First-principles data

With r2SCAN+rVV10, we obtain for the reaction SiMe3(NMe2) → SiMe3* + NMe2* (SiMe3(NMe2) = (dimethylamino)trimethylsilane) on amorphous Ta2O5 surface with an OH density of 4.7 nm⁻² (1.27 nm² of surface per supercell) (remark: one patch of a glass that a learned potential made; the slab has a lower form) a transition-state Bader charge of the reacting Ta atom of 3.00 e, a transition-state Bader charge of the reacting O atom of -1.34 e, a transition-state Bader charge of the reacting Si atom of 3.00 e and a transition-state Bader charge of the reacting N atom of -1.34 e.
Calculations on the reaction O-Ta(NMe2)4* + H2O → O-Ta(NMe2)3(OH)* + HNMe2 (co-reactant's ligand exchange; following O-H* + Ta(NMe2)5 → O-Ta(NMe2)4* + HNMe2; the grafted Ta is bonded to two O of the surface) on amorphous InGaZnO4 with 6.9 OH per nm² (1.16 nm² cell) with r2SCAN+rVV10 (remark: one patch of a glass that a learned potential made) yield a transition-state Bader charge of the reacting Ta atom of 2.79 e, a transition-state Bader charge of the reacting N atom of -1.21 e, a transition-state Bader charge of the reacting O atom of -1.22 e and a transition-state Bader charge of the reacting H atom of 0.58 e.